{"compound": "Pt₆HfGe₄", "space_group": "P6̄m2, #187", "method": "HSE06", "volume [Å³/atom]": 16.2}
{"compound": "Pt₄Au₂Ag₃", "space_group": "C2/m, #12", "method": "r²SCAN", "mean distance from the Pt site to its 12 nearest neighbours [Å]": 2.846}
{"compound": "scheelite-type BaWO4", "space_group": "I41/a", "system": "started as I41/a", "method": "r²SCAN", "volume [Å³/atom]": 16.9}
{"compound": "TiCuB", "space_group": "R3̄m, #166", "method": "LDA", "remark": "doubtful: it includes the strain energy of another functional's geometry", "energy relative to the P-3m1 structure [meV/atom]": 15.72}
{"compound": "SrCaNI", "space_group": "R-3m", "method": "BEEF-vdW", "bulk modulus [GPa]": 44}
{"compound": "CsNa₂AsSe₄", "space_group": "I4̄2m, #121", "method": "HSE06", "calculated band gap [eV]": 2.44}
{"compound": "Mn₂Ir", "space_group": "Fd3̄m, #227", "method": "RPA@PBEsol", "remark": "doubtful: it includes the strain energy of another functional's geometry", "energy of formation [eV/atom]": -0.01}
{"compound": "Zr₅As₄", "space_group": "P6₃/mcm, #193", "system": "constrained to the Zr₅Sb₄ lattice", "method": "optB88-vdW", "density of states within about 0.4 eV of the Fermi level [states/eV per atom]": 0.654}
{"compound": "Zr₃As₄", "space_group": "I4̄3d, #220", "method": "BLYP", "density of states within about 0.4 eV of the Fermi level [states/eV per atom]": 0.252}
{"compound": "Sc2Te3", "space_group": "Fddd", "system": "at 1 GPa", "method": "HSE06", "calculated smallest direct gap [eV]": 0.561}
{"compound": "FeTe", "space_group": "P6₃/mmc, #194", "method": "OFR2", "energy of formation [eV/atom]": 0.03}
{"compound": "KAgF₃", "space_group": "Pm3̄m, #221", "method": "PBEsol", "density [g/cm³]": 4.249, "mean distance to the nearest neighbour [Å]": 2.330, "lattice constant a [Å]": 4.304, "mean distance from the K site to its 12 nearest neighbours [Å]": 3.043}
{"compound": "SiCP₂", "space_group": "P2₁, #4", "method": "r²SCAN", "volume [Å³/atom]": 14.4}
{"compound": "beta-PbO₂", "system": "+3% (001) biaxial strain, out-of-plane dimension fixed", "method": "PBEsol", "reflectance at 589 nm [%]": 22.89, "refractive index at 589 nm": 2.579, "extinction coefficient at 589 nm": 0.754, "refractive index at 193 nm": 2.075, "extinction coefficient at 193 nm": 0.968, "measured": "unstrained PbO2 (plattnerite, P42/mnm): refractive index 2.3 (at 671 nm, nearly opaque, no birefringence seen)"}
{"compound": "Sc₂Au₄Cd₃", "space_group": "P3̄m1, #164", "method": "PET-MAD-S 1.6 (machine-learned potential)", "lowest optical phonon at the zone centre (negative if imaginary) [cm⁻¹]": 33.98}
{"compound": "Cd₂Sn₃O₈", "space_group": "C2/m, #12", "method": "TPSS", "remark": "doubtful: it includes the strain energy of another functional's geometry", "energy of formation [eV/atom]": -1.51}
{"compound": "Ti₈Si₂C₃N", "space_group": "Cm, #8", "system": "strained +1.5% in shear between [001] and [010]", "method": "HSE06", "calculated band gap [eV]": 0.00}
{"compound": "CrAl₂", "space_group": "Pnma, #62", "system": "treated as non-magnetic", "method": "r²SCAN", "lattice constant a [Å]": 5.369, "lattice constant b [Å]": 3.670, "lattice constant c [Å]": 8.232, "density [g/cm³]": 4.338, "mean distance to the nearest neighbour [Å]": 2.539}
{"compound": "Ca₃HfTiO₇", "space_group": "I4mm, #107", "system": "P = 12 GPa", "method": "LAK", "hole mass (harmonic mean over directions) [m_e]": 1.334}
{"compound": "Au2AsPO8", "space_group": "P-4", "method": "r²SCAN", "hole mass (harmonic mean over directions) [m_e]": 2.765}
{"compound": "HfSn3S8", "space_group": "P3m1", "system": "on the lattice of TiSn3S8", "method": "r²SCAN+D3(BJ)", "hole mass (harmonic mean over directions) [m_e]": 0.409}
{"compound": "Au₂SnS₂Se", "space_group": "Cmc2₁, #36", "method": "PBEsol+U", "volume [Å³/atom]": 25.7}
{"compound": "half-Heusler DyAuPb", "method": "PBEsol+SOC", "density of states within about 0.2 eV of the Fermi level [states/eV per atom]": 2.629, "largest spin moment on one atom [μB]": 4.532, "largest orbital moment on one atom, in size [μB]": 3.132}
{"compound": "Cs₂CdF₄", "space_group": "I4/mmm, #139", "method": "r²SCAN", "bulk modulus [GPa]": 39}
{"compound": "Sr₂In₂O₂S₃", "space_group": "C2/m, #12", "method": "PBEsol", "volume [Å³/atom]": 20.7}
{"compound": "Nd₂Ni₄AlSi₃", "space_group": "P4̄m2, #115", "method": "PBEsol", "calculated band gap [eV]": 0.00}
{"compound": "MgSc2GeO6", "space_group": "P-6m2", "method": "r²SCAN", "mean electron mass [m_e]": 0.71}
{"compound": "C₁₀F₄N₄S₄", "space_group": "P2₁/c, #14", "system": "constrained to the C₁₀H₄N₄S₄ lattice", "method": "PET-MAD-S 1.6+D3(BJ) (machine-learned potential)", "lowest optical phonon at the zone centre (negative if imaginary) [cm⁻¹]": 33.14}
{"compound": "ScTiCo₂", "space_group": "P4/mmm, #123", "method": "r²SCAN", "density of states within about 0.2 eV of the Fermi level [states/eV per atom]": 0.377, "mean Fermi velocity [10⁵ m/s]": 5.028, "spin polarisation near the Fermi level [%]": 62.27, "largest spin moment on one atom [μB]": 1.234}
{"compound": "In3Al2B3P8", "space_group": "P222", "system": "+2% biaxial strain in the (010) plane", "method": "r²SCAN", "volume [Å³/atom]": 18.9}
{"compound": "Te₂Se", "space_group": "R3m, #160", "system": "P = 1.5 GPa", "method": "HSE06+D3", "calculated band gap [eV]": 0.72}
{"compound": "TiCo2Ge", "space_group": "P4/mmm", "method": "HSE06", "calculated band gap [eV]": 0.00}